First-principles data

formula  symmetry  functional  remark  energy relative to the composition-weighted average of CdTe and HgTe in their F-43m forms [meV/atom]
ordered Cd₀.₂₅Hg₀.₇₅Te  P-43m, cubic  r²SCAN+D3(BJ)  doubtful: it includes the strain energy of another functional's geometry  4.250
ordered Cd₀.₇₅Hg₀.₂₅Te  P-43m, cubic  DFT-LDA  -  3.317